[r²SCAN] cubic YOF (F-43m): density ρ = 5.28 g/cc, formation energy with respect to competing phases = 47 meV per atom, cohesive energy = 6.78 eV atom⁻¹; vs measured: YOF (rhombohedral, R-3m): density 5.23 g/cm³ (powder, X-ray density, X-ray diffraction)
[r2SCAN+U] Ni9O10 (Pmmm): density ρ = 6.40 g/cc, density of states at the Fermi energy = 0.443 per eV per atom
[r2SCAN+rVV10] RbCo2O3(TeO3) (R3): shear modulus = 24 GPa, tensile modulus = 61 GPa
[r²SCAN] BaAs2O6 (Fd-3m): calculated smallest direct gap = 2.48 eV
[PBE] TiTaOs2 (Pmma): net spin moment = 0.0 μ_B/atom
[HSE06] AgBiTeSe (R3m): average volume per atom = 27 Å^3/atom
[r2SCAN+U] CsNiAuF6 (I-4m2): average volume per atom = 18 Å^3/atom
[r²SCAN] Gd2HfOs6 (R-3m): net spin moment = 1.5 μ_B/atom